DFT results

According to DFT-PBEsol, Sc$_4$C$_2$SSe [P$\bar{6}$m2] (remark: doubtful) has a phonon-limited resistivity at 300 K of 55 μΩ cm.
According to DFT-r2SCAN, LaPt2Cd2 [I4/mmm] has a phonon-limited resistivity at 300 K of 21 μΩ cm.
At the DFT-PBEsol level, intermetallic LaYRuPd [F$\bar{4}$3m] shows a phonon-limited resistivity at 300 K of 31 μΩ cm.
According to DFT-PBEsol, CaY$_2$SnC (calcium yttrium tin carbide) [P4/mmm] (remark: doubtful) has a phonon-limited resistivity at 300 K of 49 μΩ cm.
According to DFT-PBEsol, intermetallic W$_5$Al [Cmmm] has a phonon-limited resistivity at 300 K of 56 μΩ cm.
According to DFT-PBEsol, LaPtP (lanthanum platinum phosphide) [P$\bar{6}$m2] has a phonon-limited resistivity at 300 K of 56 μΩ cm.
At the DFT-r2SCAN level, intermetallic Y$_3$PdZn$_2$ [P4/mmm] shows a phonon-limited resistivity at 300 K of 36 μΩ cm.
At the DFT-r2SCAN level, Ti$_2$N (titanium nitride) [P$\bar{3}$1m] shows a phonon-limited resistivity at 300 K of 105 μΩ cm.
According to DFT-PBEsol, intermetallic MoRh$_2$Zn [P4/mmm] has a phonon-limited resistivity at 300 K of 11 μΩ cm.
At the DFT-r2SCAN level, intermetallic TiPdAu$_2$ [Pmmn] shows a phonon-limited resistivity at 300 K of 24 μΩ cm.
According to DFT-PBEsol, YZnNiGe$_2$ (yttrium zinc nickel germanide) [I$\bar{4}$m2] has a phonon-limited resistivity at 300 K of 16 μΩ cm.
According to DFT-PBEsol, intermetallic BaSrZnGa [R3m] has a phonon-limited resistivity at 300 K of 151 μΩ cm.
At the DFT-r2SCAN level, Y$_2$LiSb$_4$ (yttrium lithium antimonide) [P$\bar{4}$m2] (on the lattice of Y2ZnSb4) shows a phonon-limited resistivity at 300 K of 29 μΩ cm.
At the DFT-r2SCAN level, Ta2NbSb [P42/mmc] shows a phonon-limited resistivity at 300 K of 60 μΩ cm.
According to DFT-PBEsol, intermetallic CuAu$_2$Zn [I$\bar{4}$m2] has a phonon-limited resistivity at 300 K of 6 μΩ cm.
According to DFT-PBEsol, RuCo$_2$NiSi$_8$ (ruthenium cobalt nickel silicide) [P4/mmm] (+3% biaxial strain in the (001) plane, other dimensions held) has a phonon-limited resistivity at 300 K of 57 μΩ cm.
At the DFT-PBEsol level, intermetallic Ca$_2$ZnIn$_3$ [Cm] shows a phonon-limited resistivity at 300 K of 32 μΩ cm.
According to DFT-r2SCAN, intermetallic MoPtNi$_2$ [I$\bar{4}$m2] has a phonon-limited resistivity at 300 K of 23 μΩ cm.
At the DFT-PBEsol level, Hf4AuGeC2 [P-6m2] shows a phonon-limited resistivity at 300 K of 31 μΩ cm.
According to DFT-PBEsol, intermetallic WIr$_4$Al$_3$ [P4/mmm] has a phonon-limited resistivity at 300 K of 11 μΩ cm.
At the DFT-r2SCAN level, ScTiP2 [I41/amd] (on the lattice of ScHfP2) shows a phonon-limited resistivity at 300 K of 68 μΩ cm.
According to DFT-r2SCAN, intermetallic TaMo$_7$ [Cmmm] has a phonon-limited resistivity at 300 K of 5 μΩ cm.
At the DFT-PBEsol level, intermetallic Ti$_4$IrRh [P4/mmm] shows a phonon-limited resistivity at 300 K of 10 μΩ cm.
According to DFT-r2SCAN, CaPdCuGe$_2$ (calcium palladium copper germanide) [I$\bar{4}$m2] has a phonon-limited resistivity at 300 K of 19 μΩ cm.
According to DFT-PBEsol, intermetallic Nb$_3$Co [Pm$\bar{3}$n] has a phonon-limited resistivity at 300 K of 37 μΩ cm.
At the DFT-PBEsol level, intermetallic ScRhZnAu [Pmmm] shows a phonon-limited resistivity at 300 K of 13 μΩ cm.
According to DFT-r2SCAN, Ta$_3$C$_2$ (tantalum carbide) [R$\bar{3}$c] has a phonon-limited resistivity at 300 K of 56 μΩ cm.
At the DFT-r2SCAN level, CrB-type AlHf [Cmcm] shows a phonon-limited resistivity at 300 K of 25 μΩ cm.
At the DFT-r2SCAN level, NiAs-type TiAs [P6$_3$/mmc] (at 8 GPa) shows a phonon-limited resistivity at 300 K of 31 μΩ cm.
According to DFT-PBEsol, intermetallic Ta$_3$TiW$_4$ [Cmmm] has a phonon-limited resistivity at 300 K of 10 μΩ cm.
At the DFT-PBEsol level, NbMo2 [Cmmm] shows a phonon-limited resistivity at 300 K of 4 μΩ cm.
At the DFT-r2SCAN level, V3Ag4 [P6/mmm] shows a phonon-limited resistivity at 300 K of 55 μΩ cm.